DFT results

We ran GGA-PBEsol on LaWO4 (Cmmm) and found that its θD from the mean sound velocity is 357.0 K.
We ran r2SCAN meta-GGA on Fe6PtPdMn2 (P4mm) and found that its DOS within ~0.2 eV of EF is 0.688 states/eV per atom, its spin polarisation near the Fermi level is -60.49 % and its highest spin moment of any atom is 3.574 Bohr magnetons.
When PbLaFeSnO6 (Pc) is calculated with GGA-PBEsol (remark: not the ground state), the formation energy is -1.9 eV atom⁻¹.
We ran SCAN on Ag2CuIn (P3m1) (at 16 GPa) (remark: doubtful) and found that its DOS within ~0.2 eV of EF is 0.227 states/eV per atom and its average electron speed at the Fermi level is 11.36 10⁵ m/s.
When Pb3ZnSTe3 (R3m) is calculated with r2SCAN meta-GGA, the D_calc is 5.976 g/cc, the mean distance to the closest neighbouring atom is 2.839 Å, the unit cell dimension a is 4.352 Å, the c-axis lattice parameter is 55.99 Å and the mean Pb-site bond distance (CN = 4) is 3.089 Å.
We ran r2SCAN meta-GGA on LaRu2Si2 (I4/mmm) and found that its DOS within ~0.2 eV of EF is 0.389 states/eV per atom.
We ran r²SCAN+D3(BJ) on C11H8BrN3O (P-1) (at 1 GPa) and found that its calculated Eg (direct) is 2.366 eV.
We ran SevenNet-0 (machine-learned potential) on In2Pb7 (P-31m) and found that its GH is 3.58 GPa, its modulus of elasticity (Hill average) is 10.40 GPa, its C11 is 42.57 GPa, its C12 is 32.83 GPa, its C13 is 30.82 GPa and its C33 is 42.64 GPa.
We ran HSEsol+SOC on RbRhS2 (R3m) and found that its calculated bandgap is 2.2 eV.
We ran GGA-PBEsol on chromium titanium aluminum carbide (P63/mmc) (at 5 GPa) and found that its cell volume per atom is 10 Å³ per atom.
We ran mBJ on Sr2BiNbO6 (C2/m) (at the lattice parameters of Ba2BiNbO6) and found that its calculated bandgap is 2.7 eV.
When ordered MgS0.25Se0.5Te0.25 (Ama2) is calculated with HSE06 hybrid DFT, the median ħω of optical transitions is 7.067 eV and the ΔE vs. I-42m order is 13.57 meV/atom.